Calculated properties

According to DFT-r2SCAN, Ba2ZnMoN4 in Pmmn has a percent a-axis strain at 1% volumetric strain of 0.30, a percentage b-axis strain at 1% volumetric strain of 0.43 and an axial strain εc (%) at a volume strain of 1% of 0.28.
According to DFT-r2SCAN, barium dititanate in No. 12 has a percent a-axis strain at 1% volumetric strain of 0.23, a percentage b-axis strain at 1% volumetric strain of 0.14 and an axial strain εc (%) at a volume strain of 1% of 0.62.
At the r²SCAN+U level, pyroxene CaCoGe2O6 shows a percent a-axis strain at 1% volumetric strain of 0.27, a percentage b-axis strain at 1% volumetric strain of 0.48 and an axial strain εc (%) at a volume strain of 1% of 0.34.
According to DFT-r2SCAN, D019 MoIr3 has a percent a-axis strain at 1% volumetric strain of 0.35 and an axial strain εc (%) at a volume strain of 1% of 0.30.